PBEsol run on Ge diffusion along the (11-22)[1-100] symmetric tilt grain boundary in hcp Ru (remark: the same calculation in r2SCAN missed its lab check) finished: Em(Ge_Ru–V_Ru) along [1-100] = 2.07 eV, Em(Ge_Ru–V_Ru) along [11-2-3] = 1.71 eV